Computed values

At the LAK ΔSCF on r²SCAN geometries level, an O atom (neighbours Ga at 1.86 Å (which has 4 O), Zn at 1.96 Å (4 O), Zn at 2.00 Å (4 O), Zn at 2.24 Å (4 O); 2.81 Å from the defect) at interstitial H (charge -1; as H on metal; nearest metals Zn at 1.6 Å, Ga at 2.0 Å, Zn at 3.0 Å, Zn at 3.1 Å and In at 3.2 Å) in low-density amorphous InGaZnO4 (5.53 g/cm³) (remark: not checked against measurements; a learned potential made the glass; usually not the lowest form at this charge; without the cell's charged background, about 0.2 eV higher per unit of positive charge) shows an EB(O 1s) − ⟨EB(O 1s, defect-free film)⟩ of 0.17 eV.